[LDA] 4H-gold in P6₃/mmc, initial structure: P63/mmc: density of states N(E) averaged over approximately EF ± 0.2 eV = 0.287 states/eV per atom